InScO3 (#161), (11-20) surface, 5.5 Å thin film
functional: DFT (LDA)
conduction band minimum below the vacuum level: 4.89 eV

CdSiNSb (#156), (11-20) surface, 5.9 Å thin film
functional: DFT-HSE06
conduction band minimum below the vacuum level: 3.88 eV

zinc-blende GaSb (F-43m), (110) surface, 17.3 Å film
functional: DFT-HSE06
conduction band minimum below the vacuum level: 3.75 eV
experiment: electron affinity = 4.06 eV (single crystal, (110) face, photoelectric threshold minus gap)

Al5PAs4 (R3m), (11-20) surface, 8.0 Å film
functional: PBE+D3
conduction band minimum below the vacuum level: 4.11 eV

β-Sn3N4 (P63/m), (0001) surface, 6.9 Å film
functional: DFT-PBEsol
conduction band minimum below the vacuum level: 5.06 eV

Sc2InGaN4 (#11), (010) surface, 4.7 Å thin film
functional: DFT-r2SCAN
conduction band minimum below the vacuum level: 4.04 eV

wurtzite BN, (10-10) surface, 13.2 Å thin film
functional: DFT-PBEsol
conduction band minimum below the vacuum level: 2.72 eV
experiment: BN (cubic, F-43m): electron affinity = -0.3 eV

ordered In0.5Ga0.5Se (#160), 2D form, 3-layer-thick film
functional: PBE+D3(BJ)
remark: doubtful
conduction band minimum below the vacuum level: 4.92 eV